DFT results

PBEsol (partly with r2SCAN force constants) + T-matrix and Boltzmann transport run on 4H-SiC [P63mc], Fe on C's site, 4H polytype, quasi-cubic (k) C site, neutral, Fe relaxed off the site, like an interstitial beside a vacancy, 1e20 defects/cm³ (remark: the same calculation in r2SCAN missed its lab check; from a small supercell, whose images affect the defect strongly) finished: average inverse relaxation time for phonon-defect scattering at 2 THz (mass term only) = 0.22 ns⁻¹, average inverse relaxation time for phonon-defect scattering at 3 THz (mass term only) = 1.4 ns⁻¹, average inverse relaxation time for phonon-defect scattering at 4 THz (mass term only) = 5.9 ns⁻¹, average inverse relaxation time for phonon-defect scattering at 6 THz (mass term only) = 82 ns⁻¹, average inverse relaxation time for phonon-defect scattering at 8 THz (mass term only) = 93 ns⁻¹, average inverse relaxation time for phonon-defect scattering at 12 THz (mass term only) = 47 ns⁻¹